* a-InZnO (In:Zn = 1:1), O atom (bonded to 3 In; 3.49 Å from the defect) at an O vacancy holding one H (charge +1; as H on metal; the missing O was bonded to 3 In and 1 Zn; nearest metals Zn at 1.8 Å, In at 2.2 Å, In at 2.3 Å, In at 2.8 Å and In at 2.9 Å): r2SCAN meta-GGA (remark: not checked against measurements; a learned potential made the glass; without the cell's charged background, about 0.2 eV higher per unit of positive charge; with the core hole its sign may differ) initial-state O 1s core-level binding energy shift relative to the O average in the defect-free film -0.15 eV, O 1s binding energy shift without final-state effects, relative to the same atom in the absence of the defect -0.03 eV
* gas-phase dissociative ionization e⁻ + BCl2(iPr-amd) → BCl2 + iPr-amd⁺ (rearranged) + 2 e⁻, iPr-amd: N,N'-diisopropylacetamidinato: r2SCAN-D4//ωB97X-D3(BJ) (remark: not checked against measurements) thermodynamic threshold energy at 0 K 10.68 eV
* one Sc atom on free-standing monolayer 1T-HfSe2 with one Se vacancy in the upper face: rev-vdW-DF2 on r2SCAN+rVV10 geometries (remark: the same calculation in r2SCAN+rVV10 missed its lab check; may not be converged) energy at the penetration transition state, referenced to the free atom -2.24 eV, ETS for penetration vs. adatom on the pristine sheet 1.91 eV
* vitreous La2Si2O7, reaction Si-O + CH3OH → Si-OCH3 + H-O of one molecule with one Si-O bond, lowest found in a search over such bonds: r2SCAN+rVV10 (remark: barely checked against measurements; a learned potential made the glass; probably about 0.2 eV too low, to judge by coupled cluster on molecules; the search is unsure in glasses with a metal; the molecule may have easier ways to react) barrier height ΔE‡ relative to the infinitely separated molecule and glass -0.08 eV
* ferroelectric orthorhombic HfO2, palladium at the hafnium position (Pd(Hf)): r2SCAN meta-GGA (remark: this charge state isn't settled) minimum Pd–O interatomic distance in charge state +2 1.94 Å, Δr(Pd) from the lattice site, q = +2 0.50 Å
* clean Ta(110), reaction SiH2Cl2 → SiH2Cl* + Cl* (dissociative adsorption), 1.23 nm² cell: r2SCAN+rVV10 (remark: not checked against measurements) product energy referenced to the separated reactants, at the energetically preferred site found -4.17 eV
* a-GaZnO (Ga:Zn = 1:5), O atom (bonded to 4 Zn; 3.85 Å from the defect) at interstitial H (charge -1; as a hydroxyl; nearest metals Ga at 2.3 Å, Zn at 2.6 Å, Zn at 2.7 Å, Ga at 2.7 Å and Ga at 3.4 Å): LAK on r2SCAN geometries (remark: such values missed their lab check; a learned potential made the glass; metals trap two of the electrons, and in HSE06 such forms are almost never as stable as charge +1) ¹⁷O QCC (C_Q) -2.43 MHz
* gas-phase dissociative ionization e⁻ + Mo(acac)3 → Mo(acac)2⁺ + acac + 2 e⁻, acac: acetylacetonato: ωB97M-V//ωB97X-D3(BJ) (remark: not checked against measurements) thermodynamic threshold energy at 0 K 10.02 eV
* Si2N2O (Cmc21), cleavage along the (100) plane, sinoite structure, axes c < b < a, a cut that shares one atomic plane's atoms between the two sides, with O outermost on both sides: r2SCAN meta-GGA (remark: not checked against measurements; may depend on the slab's thickness; the clean faces are a reconstruction, which may need heat to form; the slab may have begun to change phase, so it may depend on the thickness) ideal work of separation to form two surfaces relaxed with (1×1) periodicity 4.54 J/m^2
* ZrAl3 (I4/mmm), D023 structure, in tension along [110], other stresses relaxed: r2SCAN meta-GGA elastic strain energy per atom under a tensile strain of 1% 1.3 meV/atom, elastic strain energy per atom under a tensile strain of 2.5% 7.6 meV/atom, elastic strain energy per atom under a tensile strain of 5% 28.2 meV/atom, elastic strain energy per atom under a tensile strain of 7.5% 58.7 meV/atom, elastic strain energy per atom under a tensile strain of 10% 96.2 meV/atom, elastic strain energy per atom under a tensile strain of 12.5% 138.1 meV/atom
* Si on C's site near the interface of nitrided SiO2 on the polar faces of 4H-SiC, 6.4 Å into the 4H-SiC from interface 1, the Si face, (0001), of 4H-SiC against nitrided SiO2, at a site bonded to 4 Si: HISS (remark: one site in one model; the same calculation in HSE06 missed its lab check) thermodynamic charge-state transition energy (+2/+1) measured from the valence band top of 4H-SiC 0.00 eV, thermodynamic charge-state transition energy (+1/0) measured from the valence band top of 4H-SiC 0.57 eV
* clean 2×1-reconstructed Si0.5Ge0.5(001) surface, band of the Si-C stretch of CH3 bonded to Si (mixed with the wag of SiH2 bonded to C and Si; one mode per cell) at the reacting site after the step SiH3CH3(g) → SiH2CH3* + H* (at the two atoms of one dimer (bare Si and bare Si)), 2.5 nm² cell: GGA-PBEsol (remark: not checked against measurements; the product may have lower forms) surface-normal component of the infrared intensity per cell 9.9 km/mol
* a-SiOₓ, x = 1.5, with a single Y interstitial, charge +1, mean over cells: r2SCAN meta-GGA (remark: the glass is a bond-switching model; charge or spin leaves the guest in some cells) total magnetisation at the diffusion saddle point 0.0 μ_B, Y nearest-neighbor distance at the top of the migration barrier 2.00 Å, elastic strain energy of the glass network at the migration transition state 6.62 eV
* MFM capacitor at 0 V (ferroelectric: tetragonal P4mm PbZr0.5Ti0.5O3 (001), both electrodes: Rh (001)), 16 cation planes thick, ending in (Zr,Ti)O2 below and PbO above, ordered alloy, fcc Rh strained to fit the film, single domain, polarized toward the top interface: r2SCAN+rVV10 (remark: not checked against measurements; the electrode is strained by up to 6.0%) out-of-plane electric field E_film (negative if opposed to the polarization P) -0.8 MV/cm
* α-quartz SiO2(0001) carrying 9.7 geminal silanols per nm² of surface, reaction O-H* + AlMe3 → O-AlMe2* + CH4 (first ligand exchange), 1.44 nm² cell: RPBE//r2SCAN+rVV10 (remark: r2SCAN+rVV10 missed its lab check on barriers) barrier height referenced to the adsorbed state 0.37 eV, transition-state energy relative to the separated reactants 0.47 eV, reverse activation barrier measured from the adsorbed final state 1.86 eV, effective energy barrier including the desorption step (largest climb from any state to any later state) 0.47 eV
* gas-phase protolysis W((CH3)3CN)2(N(CH3)2)2 + HCOOH → W((CH3)3CN)2(N(CH3)2)(HCOO) + HN(CH3)2: transition-state theory with Eckart tunneling on r2SCAN-D4//ωB97X-D3(BJ) (remark: the same calculation in ωB97M-V missed its lab check on rates; a lower saddle may exist; overstated, as the saddle lies below the reactants) log₁₀ of the rate coefficient in cm³ molecule⁻¹ s⁻¹ at 100 °C in the high-pressure limit -10.6, log₁₀ of the rate coefficient in cm³ molecule⁻¹ s⁻¹ at 200 °C in the high-pressure limit -11.7, log₁₀ of the rate coefficient in cm³ molecule⁻¹ s⁻¹ at 300 °C in the high-pressure limit -12.4, log₁₀ of the rate coefficient in cm³ molecule⁻¹ s⁻¹ at 400 °C in the high-pressure limit -12.8
* thermal-mode ALD of CoSi2, step 1 Co2(CO)8, step 2 SiH2I2, on the Si-terminated CoSi2(111) growth surface, doses: 10 Pa for 2 s then 100 Pa for 10 s, with 5 s purges: a mean-field microkinetic model on rev-vdW-DF2 (worse than guessing on published processes) (remark: this model missed its lab check; growth from the precursor alone may be false; the model has no sink for the precursor's carbon, so any that stays limits growth; unlimited, CVD-like growth from an endless supply of gas, off the film's composition, with solid C favoured) net Co loading per cycle at T = 300 °C 0.75 atoms/nm², net Si loading per cycle at T = 300 °C 0.023 atoms/nm², net Co loading per cycle at T = 400 °C 65 atoms/nm², net Si loading per cycle at T = 400 °C 0.86 atoms/nm²
* Au adatom on bare InAs(110): r2SCAN+rVV10 (remark: the adatom is metastable, as it's lower once it enters or rearranges the surface; the program warned about an electronic state) d(ad–As), shortest, most stable site 2.50 Å, height above the topmost atom of the clean surface at the most stable adsorption site 0.43 Å, Bader charge at the most stable site -0.35 e, abs(ms) of the adatom from Hirshfeld partitioning, lowest-energy adsorption site 0.24 μ_B
* Be/Ti co-substituted wurtzite AlN with cation-site fractions of 25% Be and 25% Ti, stress-free, one quasi-random Al24Be12Ti12N48 cell, uniform polarization reversal through the layered hexagonal structure: r2SCAN+rVV10 (remark: not checked against measurements) ΔEsw (switching barrier) 106.2 meV per formula unit, reaction energy of polarization switching, E_final − E_initial, without dopant rearrangement 7.6 meV per formula unit, switched charge density along c divided by two (Ps) 120.5 μC cm⁻²
* pristine (010) surface of β-Ga2O3, ordered monolayer of the alcohol C8H18O (R-OH → RO* + H*, R = octyl, H* on a surface anion), 1.46 molecules per nm², 1 per cell: rev-vdW-DF2 (remark: this kind of calculation missed its lab check; includes a rearrangement of the surface) monolayer thickness (top atom of the uncoated surface to top atom of the molecules, excluding H) 3.8 Å
* amorphous In-Ga-Zn oxide (In:Ga:Zn = 1:3:6), O atom (neighbours Ga at 1.80 Å (which has 4 O), Zn at 1.94 Å (4 O), Zn at 1.99 Å (4 O)), defect-free, quenched sample 7: HSE06 ΔSCF on r2SCAN geometries (remark: not checked against measurements; a learned potential made the glass) O 1s core-level shift (CLS) from the mean O binding energy in the pristine film -0.40 eV
* HfZrO4 (Pc), nitrogen at the oxygen position neighboring scandium at the hafnium position (N(O)–Sc(Hf)), polar orthorhombic phase, Hf and Zr in alternate (001) planes, charge +3, spin 1/2, on the O site with 2 Hf and 1 Zr at a mean 2.11 Å, about C1 symmetry, nucleus: O with 2 Hf at 2.10 to 2.35 Å and 2 Zr at 2.22 to 2.23 Å, 3.61 Å from the atom with the most spin: DD-PBE0 on HSE06 geometries Fermi contact hyperfine coupling a_iso of ¹⁷O -3.09 MHz, ¹⁷O anisotropic hfi parameter (A∥ − a)/2 -1.62 MHz, ¹⁷O quadrupolar coupling constant CQ 0.86 MHz, net spin within the atom's Voronoi cell 0.009 electrons
* aqueous [Ta(H3SiO4)2(OH)4]⁻, octahedral, singlet, ligand bound by 2 O, protonated at O ×6; ligand, in any protonation state: silicate: B3LYP-D4/C-PCM with no outer waters maximum harmonic vibrational wavenumber 3836 cm-1
* a-InGaZnO (In:Ga:Zn = 4:1:1), In atom (bonded to 6 O; 3.80 Å from the defect) at an O vacancy (charge 0; the missing O was bonded to 2 In, 1 Ga and 1 Zn; nearest metals Zn at 1.7 Å, Ga at 1.7 Å, In at 2.4 Å, In at 2.4 Å and Ga at 3.3 Å): LAK on r2SCAN geometries (remark: such values missed their lab check, which had only other elements; a learned potential made the glass) C_Q(¹¹⁵In) -183 MHz